DFT results

When the reaction Hf(NMe2)4 → C8H23HfN4* + H* (by C-H scission; Hf(NMe2)4 = tetrakis(dimethylamido)hafnium) at a full inhibitor layer of diethyl disulfide (bound by Et2S2 → 2 C2H5S*; 2.5 per nm²), less one molecule per cell, on bare Ru(0001) (1.57 nm² cell, gas at 10 Pa) is calculated with transition-state theory on rev-vdW-DF2//r2SCAN+rVV10 (remark: not checked against measurements; an unconfirmed saddle; with estimated vibrations), the Arrhenius activation energy of the reaction from the adsorbed state at 250 °C is 0.57 eV, the log10 of the rate constant from the adsorbed state in s⁻¹ at 250 °C is 7.6 and the log10 of the reactive sticking probability at 250 °C is -6.9.
We ran rev-vdW-DF2//r2SCAN+rVV10 on the reaction C8H17S* → C8H16 + SH* at a full inhibitor layer of 1-octanethiol (bound by OctSH → C8H17S* + ½ H2; 5.9 per nm²) on bare Mo(110) surface (1.54 nm² cell) (remark: r2SCAN+rVV10 missed its lab check on layers' densities and losses; a higher saddle may lie on the way) and found that its energy barrier to reaction is 1.93 eV.
We ran transition-state theory on r2SCAN+rVV10 on tetrakis(dimethylamido)hafnium adsorbed on a full inhibitor layer of butylphosphonic acid (bound by BuPO3H2 → PC4H10O3* + H*; 2.8 per nm²), less one molecule per cell, on wurtzite CoO(0001) with 5.7 bridging OH per nm² (a model of native cobalt oxide) (1.40 nm² cell, gas at 10 Pa) (remark: not checked against measurements; with estimated vibrations) and found that its base-10 logarithm of the equilibrium fractional coverage of the intact adsorbate at 250 °C, without reactions is -8.3.
We ran optB88-vdW//r2SCAN+rVV10 on the reaction O-H* + Ir(MeCp)(chd) → O-Ir(MeCp)(chd·H)* (Ir(MeCp)(chd) = (1,3-cyclohexadiene)(methylcyclopentadienyl)iridium) on methylated amorphous SiO$_{2}$ with 2.8 × 10¹⁴ Si-CH$_{3}$/cm² and 1.4 × 10¹⁴ OH/cm² (SiOCH model) (1.45 nm² cell) (remark: not checked against measurements; one patch of a glass that a learned potential made; the slab may have a lower form) and found that its energy of the adsorbed products relative to the separated reactants is -0.84 eV.
When bis(tert-butylimido)bis(dimethylamido)molybdenum adsorbed on clean distorted cubic-phase TaN(100) (1.54 nm² cell) is calculated with RPBE//r2SCAN+rVV10 (remark: not checked against measurements; a structure isn't fully relaxed; its electronic state is in doubt; the adsorbed molecule has a nearly broken bond; the ideal slab's distortion is peculiar to this cell), the non-dissociative adsorption energy (negative if bound) is -1.52 eV.
When the reaction N-H* + Ru(tmm)(CO)3 → N-Ru(CO)3(tmm·H)* (Ru(tmm)(CO)3 = tricarbonyl(trimethylenemethane)ruthenium) on Si-H/NH-terminated β-Si$_{3}$N$_{4}$(0001) (6.0 and 6.0 nm⁻², respectively) (1.50 nm² cell, gas at 10 Pa) is calculated with transition-state theory on r2SCAN+rVV10 (remark: this method missed its lab check on sticking probabilities; with estimated vibrations), the log10 of the net turnover frequency in s⁻¹ at 150 °C, neglecting competing reactions is -30.7, the log10 of the net turnover frequency in s⁻¹ at 250 °C, neglecting competing reactions is -25.1, the log10 of the net turnover frequency in s⁻¹ at 350 °C, neglecting competing reactions is -21.4 and the log10 of the net turnover frequency in s⁻¹ at 450 °C, neglecting competing reactions is -18.6.
We ran transition-state theory on ωB97M-V//r2SCAN+rVV10 on the reaction MoOCl3* + H2 → MoHOCl2* + HCl on amorphous Ta2O5 with 4.7 OH per nm², carrying the product of O-H* + MoOCl4 → O-MoOCl3* + HCl (1.27 nm² cell, gas at 10 Pa) (remark: not checked against measurements; a lower path may exist; one patch of a glass that a learned potential made; the precursor's own reaction is doubtful; the slab has a lower form) and found that its log10 of the net turnover frequency in s⁻¹ at 150 °C, neglecting competing reactions is -10.5, its log10 of the net turnover frequency in s⁻¹ at 250 °C, neglecting competing reactions is -8.0, its log10 of the net turnover frequency in s⁻¹ at 350 °C, neglecting competing reactions is -6.3 and its log10 of the net turnover frequency in s⁻¹ at 450 °C, neglecting competing reactions is -5.1.
We ran transition-state theory on rev-vdW-DF2//r2SCAN+rVV10 on bis(acetylacetonato)dicarbonylruthenium adsorbed on a full inhibitor layer of bis(dimethylamino)dimethylsilane (bound by SiMe2(NMe2)2 → SiC4H12N* + C2H6N*; 1.1 per nm²), less one molecule per cell, on pristine TiN(100) (1.78 nm² cell, gas at 10 Pa) (remark: not checked against measurements; with estimated vibrations) and found that its base-10 logarithm of the equilibrium fractional coverage of the intact adsorbate at 250 °C, without reactions is 0.0.
We ran transition-state theory on optB88-vdW//r2SCAN+rVV10 on the reaction Mo(cht)(CO)2* + H2 → Mo(cht)(CO)2(H2) (which leaves the surface) on Mo(cht)(CO)$_{2}$*-decorated amorphous HfO$_{2}$ (6.7 OH per nm²), made by Mo(cht)(CO)$_{3}$ → Mo(cht)(CO)$_{2}$* + CO (1.19 nm² cell, gas at 10 Pa) (remark: not checked against measurements; one patch of a glass that a learned potential made; the precursor's own reaction is doubtful; the reference surface relaxed to a lower form; the surface rearranged as it relaxed) and found that its Arrhenius desorption energy E$_{des}$ of the gaseous product, T = 250 °C is 1.01 eV and its log10 of the desorption rate constant of the gaseous product in s⁻¹ at 250 °C is 8.0.
We ran transition-state theory on optB88-vdW//r2SCAN+rVV10 on the reaction [C6H6N]* + Hf(MeCp)2Me(OMe) → Me* + [C6H6N]Hf(MeCp)2(OMe) (Hf(MeCp)2Me(OMe) = methoxo(methyl)bis(methylcyclopentadienyl)hafnium) at a full inhibitor layer of aniline (bound by aniline → C6H6N* + ½ H2; 5.4 per nm²), less one molecule per cell, on bare Cu(111) surface (1.48 nm² cell, gas at 10 Pa) (remark: not checked against measurements; a surface atom is drawn up, over an unknown barrier; from a constrained structure, not a true saddle; the top may be a constrained point on the way into the layer; with estimated vibrations) and found that its Arrhenius activation energy of the reaction from the adsorbed state at 250 °C is 1.93 eV, its log10 of the rate constant from the adsorbed state in s⁻¹ at 250 °C is -7.0, its lg(k$_{rev}$/s⁻¹), T = 250 °C is 4.5 and its log10 of the reactive sticking probability at 250 °C is -18.8.
We ran transition-state theory on r2SCAN+rVV10 on the reaction [C4H9S]* + HfCl4 → Cl* + [C4H9S]HfCl3 at a full inhibitor layer of butanethiol (bound by BuSH → C4H9S* + ½ H2; 7.0 per nm²) on bare Rh(111) surface (0.99 nm² cell, gas at 10 Pa) (remark: not checked against measurements; an inhibitor lifts off the surface, over an unknown barrier; from a constrained structure, not a true saddle; r2SCAN+rVV10's magnetism here may be an artefact; with estimated vibrations) and found that its Arrhenius activation energy of the reaction from the adsorbed state at 250 °C is 3.68 eV, its log10 of the frequency factor for reaction of the adsorbed molecule in s⁻¹ at 250 °C is 12.1, its log10 of the rate constant from the adsorbed state in s⁻¹ at 250 °C is -23.3 and its log10 of the reactive sticking probability at 250 °C is -37.9.
When the reaction MoOCl4 → MoOCl3* + Cl* (opening one of the surface's Si-Ge bonds) on Si$_{0.5}$Ge$_{0.5}$(100) with Si-OH and Ge-H on every dimer, zigzagging between the two sides of the row (1.22 nm² cell) is calculated with rev-vdW-DF2//r2SCAN+rVV10 (remark: r2SCAN+rVV10 missed its lab check on barriers; a lower path may exist; an electron probably moves on adsorption; one random arrangement of the alloy; the saddle covers only part of the step; the saddle may be that of another motion), the activation barrier relative to the adsorbed state is 1.38 eV.
When the reaction [C2H3O2]* + CoCp2 → C5H5* + [C2H3O2]Co(C5H5)* (CoCp2 = bis(cyclopentadienyl)cobalt) at a full inhibitor layer of acetic acid (bound by AcOH → C2H3O2* + ½ H2; 6.8 per nm²), less one molecule per cell, on bare Co(0001) surface (1.47 nm² cell, gas at 10 Pa) is calculated with transition-state theory on optB88-vdW//r2SCAN+rVV10 (remark: not checked against measurements; an unconfirmed saddle; its electronic state is in doubt; the product can fall back, so it assumes a further step that takes 1 s; with estimated vibrations), the log10 of the net turnover frequency in s⁻¹ at 150 °C, neglecting competing reactions is -16.3, the log10 of the net turnover frequency in s⁻¹ at 250 °C, neglecting competing reactions is -15.7 and the log10 of the net turnover frequency in s⁻¹ at 350 °C, neglecting competing reactions is -15.2.
We ran transition-state theory on optB88-vdW//r2SCAN+rVV10 on H2 adsorbed on Cu$_{2}$O(100) with 5.6 bridging OH/nm² standing in for copper's native oxide, carrying the product of the reaction O-H* + WF$_{6}$ → O-WF$_{5}$* + HF (1.43 nm² cell) (remark: not checked against measurements) and found that its Arrhenius activation energy for molecular desorption (250 °C) is 0.00 eV, its log10 of the rate coefficient for molecular desorption in s⁻¹ at 150 °C is 12.9, its log10 of the rate coefficient for molecular desorption in s⁻¹ at 250 °C is 12.9, its log10 of the rate coefficient for molecular desorption in s⁻¹ at 350 °C is 12.9 and its log10 of the rate coefficient for molecular desorption in s⁻¹ at 450 °C is 12.9.
We ran transition-state theory on rev-vdW-DF2//r2SCAN+rVV10 on the reaction Si-H* + Ge2H6 → Si-GeH2(GeH3)* + H2 on Si(110) at 1 ML H coverage (one H on every top-layer Si) (1.25 nm² cell, gas at 10 Pa) (remark: this method missed its lab check on sticking probabilities; a lower path may exist; with estimated vibrations) and found that its log10 of the rate constant from the adsorbed state in s⁻¹ at 250 °C is -10.1.
When the reaction [C4H9S]* + ZrCp(NMe2)3 → NMe2* + [C4H9S]Zr(C5H5)(NMe2)2 (ZrCp(NMe2)3 = (cyclopentadienyl)tris(dimethylamido)zirconium) at a full inhibitor layer of butanethiol (bound by BuSH → C4H9S* + ½ H2; 6.1 per nm²) on bare W(110) surface (1.48 nm² cell, gas at 10 Pa) is calculated with transition-state theory on optB88-vdW//r2SCAN+rVV10 (remark: not checked against measurements; an inhibitor lifts off the surface, over an unknown barrier; from a constrained structure, not a true saddle; with estimated vibrations), the log10 of the rate constant from the adsorbed state in s⁻¹ at 250 °C is -73.8.
When the reaction Mo(PhEt)* + H2 → MoH(PhEt·H)* on hydroxylated monoclinic ZrO2(-111), with 4.5 bridging OH per nm², carrying the product of Mo(PhEt)2 → Mo(PhEt)* + PhEt (1.33 nm² cell) is calculated with optB88-vdW//r2SCAN+rVV10 (remark: not checked against measurements; the path runs on past a lower product; the precursor's own reaction is doubtful), the energy of the adsorbed products relative to the separated reactants is -0.33 eV.
We ran transition-state theory on r2SCAN+rVV10 on the reaction O-H* + AsH3 → O-AsH2* + H2 (with that O pulled off the surface in the product's settled form, so that the unit has no bond to the surface) on amorphous Al2O3 with 7.2 OH per nm² (1.11 nm² cell, gas at 10 Pa) (remark: this method missed its lab check on sticking probabilities; a lower path may exist; one patch of a glass that a learned potential made; the slab has a lower form) and found that its Arrhenius activation energy of the reaction from the adsorbed state at 250 °C is 1.82 eV, its log10 of the frequency factor for reaction of the adsorbed molecule in s⁻¹ at 250 °C is 11.1, its log10 of the rate constant from the adsorbed state in s⁻¹ at 250 °C is -6.4 and its log10 of the reactive sticking probability at 250 °C is -18.7.
We ran transition-state theory on r2SCAN+rVV10 on the reaction MoO2Cl2 → MoO2Cl* + Cl* at a full inhibitor layer of (dimethylamino)trimethylsilane (bound by SiMe3(NMe2) → SiC5H14N* + ½ H2; 2.0 per nm²) on bare W$_{2}$N(001) (tetragonal, β-Mo$_{2}$N-type) (1.46 nm² cell, gas at 10 Pa) (remark: not checked against measurements; from a constrained structure, not a true saddle; its electronic state is in doubt; the slab has a lower form; with estimated vibrations) and found that its Arrhenius activation energy of the reaction from the adsorbed state at 400 °C is 1.30 eV, its log10 of the frequency factor for reaction of the adsorbed molecule in s⁻¹ at 400 °C is 13.2, its log10 of the rate constant from the adsorbed state in s⁻¹ at 400 °C is 3.5, its lg(k$_{rev}$/s⁻¹), T = 400 °C is 4.5 and its log10 of forward reaction events per site per second at 400 °C, disregarding the reverse reaction is 3.4.